Compound  Symmetry  Theory  Lowest ω_opt(Γ) (< 0 if imaginary) [cm-1]
SrNiCu₂  R3m  LDA  73.24